compound; space group; case; theory; volume per atom [A^3/atom]
CoPt2Ni; P2/m; -1.2% biaxial strain in the (001) plane; PBEsol; 12.9
tungsten pentafluoride; C2/c; -; optB88-vdW; 12.7
LiSe; P-1; -; LDA; 19.7
LaCoBN; P4/nmm; -; HSE06; 12.6